CdMgO<sub>8</sub>Si<sub>2</sub>Zn<sub>2</sub> [C2, monoclinic], (010) biaxial strain, ε<sub>∥</sub> = -1.5%, ε<sub>⊥</sub> = 0 | PBE0@PBE | theoretical band gap 5.30 eV
MnNaO<sub>4</sub>Ru [P4<sub>3</sub>22, tetragonal] | r²SCAN | net magnetic moment 1.14 μB/atom
AlBNP [P3m1, trigonal] | rev-vdW-DF2 | formation energy -0.12 eV/atom
BiBr3, sheet | optB88-vdW | theoretical band gap 2.97 eV